Cp adsorbed on Ni(111) / RPBE//rev-vdW-DF2 (remark: the same calculation in rev-vdW-DF2 missed its lab check) / formation energy referenced to gas-phase CH₄ and H₂: 6.11 eV
bare Pt(111), reaction Hf(NMe2)4 → C8H23HfN4* + H* (by C-H scission; Hf(NMe2)4 = tetrakis(dimethylamido)hafnium) at a full inhibitor layer of 3-hexyne (bound by hexyne → C6H9* + ½ H2; 3.0 per nm²), 1.67 nm² cell, gas at 10 Pa / transition-state theory on r²SCAN+rVV10 (remark: not checked against measurements; a product has no bond to the surface, and might desorb; with estimated vibrations) / log kb (base 10, backward reaction, s⁻¹) at 250 °C: 9.0
Si, complex of gold on a lattice site and antimony on a lattice site, net spin 2 μB at charge 0 and 1 μB at charge -1 / HISS + one-dimensional multiphonon theory with HSE06 coupling (remark: the spin is unsure; from an extrapolated curve; other routes probably dominate; such values missed their lab check badly, and real capture can be far faster) / hole-capture cross section of the -1 charge state at room temperature, direct multiphonon process: 2.3e-24 cm²
isolated neutral Ru–La atom pair, lowest electronic state found, classical scattering by the repulsive part of the potential, La striking Ru at rest, by laboratory energy / scalar-relativistic r²SCAN (remark: not checked against measurements) / nuclear stopping cross-section εn at an incident energy of 237 eV: 570 eV Å² / nuclear stopping cross-section εn at an incident energy of 712 eV: 1180 eV Å² / nuclear stopping cross-section εn at an incident energy of 2374 eV: 2280 eV Å² / nuclear stopping cross-section εn at an incident energy of 7123 eV: 3730 eV Å²